Q: What does DFT-LDA give for a (100)-oriented anatase TiO<sub>2</sub>/SiO<sub>2</sub> superlattice (2 and 1 cation planes in turn, stress-free, space group P1, the ideal anatase cell's axes, single domain at 0 K and fixed strain) (remark: the same calculation in r2SCAN+rVV10 missed its lab check)?
A: The cross-plane relative permittivity ε<sub>r</sub> between applied fields of ±1 MV/cm is 26.0, the field-induced out-of-plane polarization at 1 MV/cm is 2.22 μC/cm² and the energy-storage density W at E = 1 MV/cm (E ⊥ layers) is 1.10 J/cm³.

Q: What does r2SCAN+rVV10 with PBEsol's Born charges and ε∞ give for TiO<sub>2</sub> in the rutile structure with Sb on 1 of the Ti sites and N on 1 of the O sites in 16 formula units (lowest-energy configuration found, zero stress, Fmm2, ideal rutile axes a ≤ b, single domain at 0 K, clamped strain) (remark: this method missed its lab check; functionals disagree on whether it's polar; the cell is polar, so this may be a frozen ferroelectric's response; undoped rutile TiO2 comes out much too soft)?
A: The differential permittivity along c averaged over fields from −1 to +1 MV/cm is 259, the field-induced polarization at 1 MV/cm along the c axis is 22.87 μC/cm² and the W<sub>st</sub> (1 MV/cm, E ∥ c) is 8.31 J/cm³.

Task: estimate the DFT (PBEsol) result for Cd-alloyed rock-salt MgO containing 2 Cd in place of Mg per 16 formula units (one quasi-random cell, stress-free, space group Fmmm, pseudocubic axes a ≤ b ≤ c, single domain at 0 K and fixed strain) (remark: not checked against measurements; r2SCAN+rVV10 misses the rise in permittivity seen in real (Be,Mg)O films).
Answer: differential permittivity along c averaged over fields from −1 to +1 MV/cm 12.6, field-induced polarization at 1 MV/cm along the c axis 1.02 μC/cm² and W<sub>st</sub> (1 MV/cm, E ∥ c) 0.51 J/cm³

Q: What does DFT-LDA give for Zn/La co-doped SrZrO<sub>3</sub> perovskite (1 Zn replacing Zr and 2 La replacing Sr per 8 f.u.) (lowest-energy config. found, stress = 0, SG P1, pseudocubic a ≤ b ≤ c, single domain, 0 K, const. strain) (remark: not checked against measurements; the cell is polar, so this may be a frozen ferroelectric's response)?
A: The ε<sub>r</sub> along a between E = −1 and +1 MV/cm is 32.8, the induced polarization along the a axis at 1 MV/cm for the stiffer field polarity is 2.78 μC/cm², the energy stored per unit volume at 1 MV/cm along a, in the less easily polarised sense is 1.39 J/cm³, the polarization change ΔP along a under 1 MV/cm applied in the dielectrically softer sense is 2.84 μC/cm² and the stored energy density at 1 MV/cm along a (softer field polarity) is 1.42 J/cm³.

Task: estimate the r2SCAN+rVV10 with PBEsol's Born charges and ε∞ result for defective anatase TiO<sub>2</sub> (16 f.u. cell, 4 Ti → V, 1 Ti vacancy) (most stable of the configurations tested, unstressed C2 structure, axes as in ideal anatase with a ≤ b, single-domain constant-strain values at 0 K) (remark: this method missed its lab check; the cell is polar, so this may be a frozen ferroelectric's response).
Answer: ε<sub>r</sub> along b between E = −1 and +1 MV/cm 76.1, b-axis induced polarization at E = 1 MV/cm (stiffer bias polarity) 5.68 μC/cm², energy stored per unit volume in a 1 MV/cm field along the stiffer of the ±b directions 2.58 J/cm³, field-induced polarization at 1 MV/cm along b in the softer sense 7.63 μC/cm² and b-axis energy storage density (ESD) at 1 MV/cm in the softer sense 3.02 J/cm³

Q: What does DFT (PBEsol) give for a (110)-oriented BaTiO<sub>3</sub>/CaTiO<sub>3</sub> perovskite superlattice (1 and 1 cation planes in turn, stress-free, space group Amm2, pseudocubic axes a ≤ b, single domain at 0 K and fixed strain) (remark: the same calculation in r2SCAN+rVV10 missed its lab check; functionals give different forms of the perovskite cell; the cell is polar, so this may be a frozen ferroelectric's response)?
A: The cross-plane relative permittivity ε<sub>r</sub> between applied fields of ±1 MV/cm is 33.2, the induced polarization at 1 MV/cm perpendicular to the layers, stiffer sense is 2.80 μC/cm², the electrostatic energy density at a field of 1 MV/cm normal to the layers (stiffer sense) is 1.39 J/cm³, the induced polarization at 1 MV/cm perpendicular to the layers, softer sense is 2.89 μC/cm² and the W<sub>st</sub> at 1 MV/cm out of plane, in the softer sense is 1.46 J/cm³.